4H-SiC covered by amorphous Ca<sub>2</sub>Y<sub>2</sub>O<sub>5</sub> was studied in r2SCAN with hybrid band edges (remark: a learned potential made the glass; this method failed a lab check: barrier for electrons), where its conduction band step from 4H-SiC to Ca<sub>2</sub>Y<sub>2</sub>O<sub>5</sub> equals -0.136 eV.
Within r2SCAN+rVV10 with HSE06 band edges, Fm-3m ThSe(100) on P-3m1 PtS2(0001) (remark: this method failed a lab check: a barrier's change between two metals on one substrate) is found to have an E<sub>c</sub> − E<sub>F</sub> at the interface of 1.08 eV and an E<sub>F</sub> − E<sub>v</sub> at the interface of 0.116 eV.
Fm-3m Ag(110) on Pnma GdScO3(001) was studied in r2SCAN+rVV10 with HSE06 band edges (remark: this method failed a lab check: a barrier's change between two metals on one substrate; 4f levels left out), where its E<sub>c</sub> − E<sub>F</sub> at the interface equals 3.89 eV and its E<sub>F</sub> − E<sub>v</sub> at the interface equals 2.40 eV.
a cubic iridium(100) contact to hexagonal YCuO<sub>2</sub>(11-22) was studied in r2SCAN+rVV10 with HSE06 band edges (remark: this method failed a lab check: a barrier's change between two metals on one substrate), where its E<sub>c</sub> − E<sub>F</sub> at the interface equals 2.62 eV and its E<sub>F</sub> − E<sub>v</sub> at the interface equals 1.31 eV.
Within r2SCAN+rVV10 with HSE06 band edges, the titanium(0001)–fluorite-structured strontium fluoride (110) interface is found to have an E<sub>c</sub> − E<sub>F</sub> at the interface of 2.22 eV.
Within r2SCAN+rVV10 with HSE06 band edges, P4/mmm TaRu(111) on Fm-3m KF(100) (remark: this method failed a lab check: a barrier's change between two metals on one substrate) is found to have an E<sub>c</sub> − E<sub>F</sub> at the interface of 0.472 eV and an E<sub>F</sub> − E<sub>v</sub> at the interface of 7.93 eV.
Cr(110) on Al2SiO5(101) (andalusite structure) was studied in r2SCAN+rVV10 with HSE06 band edges, where its E<sub>c</sub> − E<sub>F</sub> at the interface equals 2.52 eV.
Fm-3m TiN(100) on Fm-3m Rb2Se(111) was studied in r2SCAN+rVV10 with HSE06 band edges (remark: this method failed a lab check: a barrier's change between two metals on one substrate), where its E<sub>c</sub> − E<sub>F</sub> at the interface equals 0.465 eV and its E<sub>F</sub> − E<sub>v</sub> at the interface equals 2.17 eV.
Within r2SCAN+rVV10 with HSE06 band edges, a hexagonal zinc(0001) contact to rhombohedral KLaTe<sub>2</sub>(0001) (remark: this method failed a lab check: a barrier's change between two metals on one substrate) is found to have an E<sub>c</sub> − E<sub>F</sub> at the interface of 2.02 eV and an E<sub>F</sub> − E<sub>v</sub> at the interface of -0.0564 eV.
Within r2SCAN with HSE06 band edges, the silver/Ga<sub>2</sub>AsSb(001) interface (remark: this method failed a lab check: a barrier's change between two contacts on one III–V crystal; this method failed a lab check: a barrier's change between two nitrides or other such compounds on Si or Ge) is found to have an E<sub>c</sub> − E<sub>F</sub> at the interface of 0.226 eV and an E<sub>F</sub> − E<sub>v</sub> at the interface of 0.186 eV.
a cubic ruthenium aluminide (100) contact to cubic gallium nitride (100) was studied in r2SCAN+rVV10 with HSE06 band edges (remark: this method failed a lab check: a barrier's change between two metals on one substrate), where its E<sub>c</sub> − E<sub>F</sub> at the interface equals 1.17 eV and its E<sub>F</sub> − E<sub>v</sub> at the interface equals 1.84 eV.
a B2 VTc(100) contact to cubic SiC<sub>2</sub>N<sub>4</sub>(100) was studied in r2SCAN+rVV10 with HSE06 band edges (remark: this method failed a lab check: a barrier's change between two metals on one substrate), where its E<sub>c</sub> − E<sub>F</sub> at the interface equals 2.78 eV and its E<sub>F</sub> − E<sub>v</sub> at the interface equals 2.79 eV.
Within r2SCAN+rVV10 with HSE06 band edges, P-6m2 TaN(10-11) on C2/c ZrMo2O8(001) (remark: this method failed a lab check: a barrier's change between two metals on one substrate) is found to have an E<sub>c</sub> − E<sub>F</sub> at the interface of 0.416 eV and an E<sub>F</sub> − E<sub>v</sub> at the interface of 3.91 eV.
Within r2SCAN+rVV10 with HSE06 band edges, a rhombohedral LaCuO<sub>3</sub>(01-12) contact to orthorhombic Na<sub>3</sub>AgO<sub>2</sub>(001) (remark: this method failed a lab check: a barrier's change between two metals on one substrate) is found to have an E<sub>c</sub> − E<sub>F</sub> at the interface of 1.64 eV and an E<sub>F</sub> − E<sub>v</sub> at the interface of 0.655 eV.
a rock-salt holmium arsenide (100) contact to cubic barium oxide (100), fit 2 was studied in r2SCAN+rVV10 with HSE06 band edges (remark: this method failed a lab check: a barrier's change between two metals on one substrate; 4f levels left out), where its E<sub>c</sub> − E<sub>F</sub> at the interface equals 1.14 eV and its E<sub>F</sub> − E<sub>v</sub> at the interface equals 2.09 eV.
Within r2SCAN+rVV10 with HSE06 band edges, a tetragonal zirconium dihydride (112) contact to cubic zinc ferrite (110) (remark: this method failed a lab check: a barrier's change between two metals on one substrate) is found to have an E<sub>c</sub> − E<sub>F</sub> at the interface of 0.900 eV and an E<sub>F</sub> − E<sub>v</sub> at the interface of 1.99 eV.
the nickel(111)–wurtzite-structured zinc oxide (10−10) interface was studied in r2SCAN+rVV10 with HSE06 band edges, where its E<sub>c</sub> − E<sub>F</sub> at the interface equals 0.347 eV. In the lab, Ni on ZnO shows a Schottky barrier for electrons of 0.613 eV (MBE film on sapphire, I-V).
a fcc gold(111) contact to trigonal palladium thiophosphate (0001) was studied in r2SCAN+rVV10 with HSE06 band edges (remark: this method failed a lab check: a barrier's change between two metals on one substrate), where its E<sub>c</sub> − E<sub>F</sub> at the interface equals 0.405 eV and its E<sub>F</sub> − E<sub>v</sub> at the interface equals 2.12 eV.
P6/mmm SrPd5(10-10) on I41/a BaMoO4(001) was studied in r2SCAN+rVV10 with HSE06 band edges (remark: this method failed a lab check: a barrier's change between two metals on one substrate), where its E<sub>c</sub> − E<sub>F</sub> at the interface equals 0.629 eV and its E<sub>F</sub> − E<sub>v</sub> at the interface equals 4.90 eV.
Within r2SCAN with hybrid band edges, amorphous Sn0.8Ga0.2O1.9 on GaN (remark: a learned potential made the glass; this method failed a lab check: barrier for electrons) is found to have a conduction band step from GaN to Sn<sub>0.8</sub>Ga<sub>0.2</sub>O<sub>1.9</sub> of -1.12 eV.
Within r2SCAN+rVV10 with HSE06 band edges, a hexagonal strontium(0001) contact to hexagonal SrCuAs(11-20) (remark: this method failed a lab check: a barrier's change between two metals on one substrate) is found to have an E<sub>c</sub> − E<sub>F</sub> at the interface of 0.508 eV and an E<sub>F</sub> − E<sub>v</sub> at the interface of 0.0168 eV.
the 1L-WSSe (Se side down)/titanium ditelluride interface was studied in r2SCAN+rVV10 with HSE06 band edges (remark: this method failed a lab check: a barrier's change between two contacts, against spectra), where its E<sub>c</sub> − E<sub>F</sub> at the interface equals 1.61 eV and its E<sub>F</sub> − E<sub>v</sub> at the interface equals 0.318 eV.
Within r2SCAN+rVV10 with HSE06 band edges, a titanium disilicide (001) (Fddd) contact to indium monoselenide (0001) (P-6m2) (remark: this method failed a lab check: a barrier's change between two metals on one substrate) is found to have an E<sub>c</sub> − E<sub>F</sub> at the interface of -0.144 eV and an E<sub>F</sub> − E<sub>v</sub> at the interface of 1.24 eV.
Within r2SCAN+rVV10 with HSE06 band edges, a cubic nickel monoaluminide (110) contact to rhombohedral MgPdF<sub>6</sub>(21-3-2) (remark: this method failed a lab check: a barrier's change between two metals on one substrate) is found to have an E<sub>c</sub> − E<sub>F</sub> at the interface of 1.03 eV and an E<sub>F</sub> − E<sub>v</sub> at the interface of 3.21 eV.